Calculated properties

crystal, space group, functional, density of states within about 0.2 eV of the Fermi energy [states/eV per atom], average electron speed at the Fermi level [10⁵ m/s]
BiGeTe2, #166, optB86b-vdW, 0.533, 9.232